DFT results

Cr5Si3 (I4/mcm) was studied in r²SCAN+rVV10, where its energy required to separate the solid into free neutral atoms equals 4.36 eV atom⁻¹.